DFT results

1. rhombohedral Li4Sn3O8 [R-3m, No. 166]: DFT-r2SCAN number of electrons in occupied 5s states per Sn atom 0.7, barycentre of the filled part of the Sn 5s band referenced to the valence band edge Ev -5.84 eV, number of electrons in occupied 5p states per Sn atom 0.9, barycentre of the filled part of the Sn 5p band referenced to the valence band edge Ev -3.32 eV, number of electrons in occupied 2p states per O atom 5.1, barycentre of the filled part of the O 2p band referenced to the valence band edge Ev -1.83 eV
2. monoclinic Hf2ZrCo4As4 [Pm, No. 6]: DFT-r2SCAN number of electrons in occupied 4s states per As atom 1.5, barycentre of the filled part of the As 4s band referenced to the Fermi energy -12.28 eV, number of electrons in occupied 4p states per As atom 3.8, barycentre of the filled part of the As 4p band referenced to the Fermi energy -4.51 eV
3. Mg30NiNbO32 [P4/mmm]: r²SCAN+U number of electrons in occupied 3d states per Ni atom 8.2, barycentre of the filled part of the Ni 3d band referenced to the valence band edge Ev -6.03 eV, number of electrons in occupied 4d states per Nb atom 3.9, barycentre of the filled part of the Nb 4d band referenced to the valence band edge Ev -2.25 eV, number of electrons in occupied 2p states per O atom 5.5, barycentre of the filled part of the O 2p band referenced to the valence band edge Ev -5.90 eV
4. orthorhombic Ti2WSi6 [C222, No. 21]: DFT-r2SCAN number of electrons in occupied 3d states per Ti atom 3.2, barycentre of the filled part of the Ti 3d band referenced to the Fermi energy -2.14 eV, number of electrons in occupied 5d states per W atom 5.4, barycentre of the filled part of the W 5d band referenced to the Fermi energy -3.20 eV, number of electrons in occupied 3p states per Si atom 2.8, barycentre of the filled part of the Si 3p band referenced to the Fermi energy -4.48 eV
5. TaNb6Al [Pm-3]: DFT-r2SCAN number of electrons in occupied 5d states per Ta atom 3.8, barycentre of the filled part of the Ta 5d band referenced to the Fermi energy -1.83 eV, number of electrons in occupied 4d states per Nb atom 4.3, barycentre of the filled part of the Nb 4d band referenced to the Fermi energy -1.76 eV, number of electrons in occupied 3p states per Al atom 2.3, barycentre of the filled part of the Al 3p band referenced to the Fermi energy -2.30 eV
6. orthorhombic Sr2MgAsP [Cmc2_1, No. 36]: r²SCAN+rVV10 number of electrons in occupied 4s states per As atom 1.8, barycentre of the filled part of the As 4s band referenced to the valence band edge Ev -9.53 eV, number of electrons in occupied 4p states per As atom 5.0, barycentre of the filled part of the As 4p band referenced to the valence band edge Ev -1.32 eV, number of electrons in occupied 3p states per P atom 5.0, barycentre of the filled part of the P 3p band referenced to the valence band edge Ev -1.28 eV
7. tetragonal TbBi2O4Br [P4/mmm, No. 123]: DFT-r2SCAN number of electrons in occupied 2p states per O atom 5.0, barycentre of the filled part of the O 2p band referenced to the valence band edge Ev -2.38 eV, number of electrons in occupied 4p states per Br atom 5.6, barycentre of the filled part of the Br 4p band referenced to the valence band edge Ev -1.70 eV
8. tetragonal Ca2SnBi4 [I4/mmm, No. 139]: r²SCAN+rVV10 number of electrons in occupied 5s states per Sn atom 1.8, barycentre of the filled part of the Sn 5s band referenced to the Fermi energy -6.90 eV, number of electrons in occupied 5p states per Sn atom 2.6, barycentre of the filled part of the Sn 5p band referenced to the Fermi energy -3.00 eV, number of electrons in occupied 6s states per Bi atom 1.9, barycentre of the filled part of the Bi 6s band referenced to the Fermi energy -10.89 eV
9. Mn2Co4Ga2C [I4/mmm]: DFT-r2SCAN number of electrons in occupied 4p states per Ga atom 2.5, barycentre of the filled part of the Ga 4p band referenced to the Fermi energy -3.98 eV, number of electrons in occupied 2p states per C atom 3.5, barycentre of the filled part of the C 2p band referenced to the Fermi energy -5.50 eV
10. monoclinic NaGa(SeO4)2 [C2/m, No. 12]: DFT-r2SCAN number of electrons in occupied 2p states per O atom 4.9, barycentre of the filled part of the O 2p band referenced to the valence band edge Ev -2.43 eV
11. CoPtRuO6 [P-31c]: r²SCAN+U number of electrons in occupied 2p states per O atom 4.8, barycentre of the filled part of the O 2p band referenced to the Fermi energy -3.82 eV
12. triclinic La2Si3 [P-1, No. 2]: DFT-r2SCAN number of electrons in occupied 5d states per La atom 2.2, barycentre of the filled part of the La 5d band referenced to the Fermi energy -2.31 eV, number of electrons in occupied 4f states per La atom 0.2, barycentre of the filled part of the La 4f band referenced to the Fermi energy -1.55 eV, number of electrons in occupied 3p states per Si atom 2.8, barycentre of the filled part of the Si 3p band referenced to the Fermi energy -2.68 eV
13. monoclinic (O2)Bi2F7 [C2/m, No. 12]: r²SCAN+rVV10 number of electrons in occupied 6s states per Bi atom 1.7, barycentre of the filled part of the Bi 6s band referenced to the Fermi energy -7.58 eV, number of electrons in occupied 6p states per Bi atom 0.9, barycentre of the filled part of the Bi 6p band referenced to the Fermi energy -4.59 eV, number of electrons in occupied 2p states per O atom 3.6, barycentre of the filled part of the O 2p band referenced to the Fermi energy -5.17 eV
14. monoclinic PtIn2 [C2/m, No. 12]: DFT-r2SCAN number of electrons in occupied 5d states per Pt atom 9.0, barycentre of the filled part of the Pt 5d band referenced to the Fermi energy -3.51 eV, number of electrons in occupied 5s states per In atom 1.1, barycentre of the filled part of the In 5s band referenced to the Fermi energy -5.61 eV, number of electrons in occupied 5p states per In atom 1.9, barycentre of the filled part of the In 5p band referenced to the Fermi energy -3.79 eV
15. Sc6Pt13In4 [Im-3m]: DFT-r2SCAN number of electrons in occupied 3d states per Sc atom 1.7, barycentre of the filled part of the Sc 3d band referenced to the Fermi energy -2.83 eV, number of electrons in occupied 5d states per Pt atom 9.0, barycentre of the filled part of the Pt 5d band referenced to the Fermi energy -3.94 eV, number of electrons in occupied 5s states per In atom 1.3, barycentre of the filled part of the In 5s band referenced to the Fermi energy -6.68 eV
16. orthorhombic Cu2AuZn [Pmm2, No. 25]: DFT-r2SCAN number of electrons in occupied 3d states per Cu atom 9.8, barycentre of the filled part of the Cu 3d band referenced to the Fermi energy -2.97 eV, number of electrons in occupied 5d states per Au atom 9.8, barycentre of the filled part of the Au 5d band referenced to the Fermi energy -5.18 eV, number of electrons in occupied 3d states per Zn atom 10, barycentre of the filled part of the Zn 3d band referenced to the Fermi energy -7.82 eV
17. orthorhombic MgPd8Sb2 [Immm, No. 71]: DFT-r2SCAN number of electrons in occupied 4d states per Pd atom 9.4, barycentre of the filled part of the Pd 4d band referenced to the Fermi energy -2.97 eV, number of electrons in occupied 5s states per Sb atom 1.5, barycentre of the filled part of the Sb 5s band referenced to the Fermi energy -10.40 eV, number of electrons in occupied 5p states per Sb atom 3.2, barycentre of the filled part of the Sb 5p band referenced to the Fermi energy -4.64 eV
18. monoclinic CsRuV2O8 [C2/m, No. 12]: DFT-r2SCAN number of electrons in occupied 2p states per O atom 4.8, barycentre of the filled part of the O 2p band referenced to the valence band edge Ev -2.62 eV
19. trigonal Rb2SnF6 [P-3m1, No. 164]: DFT-r2SCAN number of electrons in occupied 2p states per F atom 5.7, barycentre of the filled part of the F 2p band referenced to the valence band edge Ev -0.90 eV
20. monoclinic Pd8AlSe2 [C2/m, No. 12]: DFT-r2SCAN number of electrons in occupied 4d states per Pd atom 9.3, barycentre of the filled part of the Pd 4d band referenced to the Fermi energy -2.77 eV, number of electrons in occupied 3p states per Al atom 2.0, barycentre of the filled part of the Al 3p band referenced to the Fermi energy -3.68 eV, number of electrons in occupied 4p states per Se atom 4.2, barycentre of the filled part of the Se 4p band referenced to the Fermi energy -5.47 eV
21. Ca5PbS6 [C2/m]: DFT-r2SCAN number of electrons in occupied 6s states per Pb atom 2.0, barycentre of the filled part of the Pb 6s band referenced to the valence band edge Ev -6.16 eV, number of electrons in occupied 6p states per Pb atom 1.6, number of electrons in occupied 3p states per S atom 5.3, barycentre of the filled part of the S 3p band referenced to the valence band edge Ev -1.68 eV
22. tetragonal Ba2MnSe2F2 [P-4m2, No. 115]: DFT-r2SCAN number of electrons in occupied 2p states per F atom 5.7, barycentre of the filled part of the F 2p band referenced to the valence band edge Ev -4.58 eV
23. hexagonal Gd3Pt2Tl3 [P-62m, No. 189]: DFT-r2SCAN number of electrons in occupied 5d states per Gd atom 2.1, barycentre of the filled part of the Gd 5d band referenced to the Fermi energy -2.68 eV, number of electrons in occupied 4f states per Gd atom 7.1, barycentre of the filled part of the Gd 4f band referenced to the Fermi energy -5.48 eV, number of electrons in occupied 5d states per Pt atom 9.0, barycentre of the filled part of the Pt 5d band referenced to the Fermi energy -3.39 eV
24. Ac2ScCrO6 [P21/c]: r²SCAN+U number of electrons in occupied 5f states per Ac atom 0.4, barycentre of the filled part of the Ac 5f band referenced to the valence band edge Ev -2.89 eV, number of electrons in occupied 2p states per O atom 4.8, barycentre of the filled part of the O 2p band referenced to the valence band edge Ev -2.90 eV